Computed values

La4SbAs2Te (space group P2/m) | HSE | computed energy band gap 0.00 eV
La2Pt (space group #166) | HSE | computed energy band gap 0.00 eV
FeIr2 (space group #12), spin-parallel state | LDA | net spin moment 0.37 μB/atom
ScTeCl, sheet | GGA-PBEsol (remark: doubtful) | ionization potential 5.40 eV
Al4BPAs4 (space group #44) | r²SCAN | calculated density 3.647 g cm⁻³ | mean nearest-neighbour (NN) spacing 2.348 Å | lattice constant a 3.825 Å | b-axis lattice constant 3.840 Å | cell length c 27.86 Å | Al-site bond length averaged over the 4 nearest neighbours 2.414 Å
ScMnIr (space group Imma) | PET-OMat-S (machine-learned potential) (remark: doubtful: it relaxed to a cell whose proportions differ from the given one's by over 8%) | E_f -0.63 eV per atom
Sr4Ni5Pd3Sn2Ge6 (space group Fmm2) | MACE-MPA-0 (machine-learned potential) | compression modulus 75 GPa
NiAl5 (space group P-3m1) | rev-vdW-DF2 | DOS within ~0.2 eV of EF 0.395 states/eV per atom
ZrCo5 (space group Cmmm) | PBEsol+SOC | net spin moment 0.89 μB/atom
Sr2HgGe (space group P4/mmm), P4/mmm order with 67% unlike pairs | LDA | E_f -0.61 eV per atom
Mg6MnO8 (space group #225), +1% [001] uniaxial strain | LDA+U | net spin moment 0.20 μB/atom
Na2Ag2GeSn (space group #187) | SevenNet-l3i5 (machine-learned potential) | cell volume per atom 21.7 Å3/atom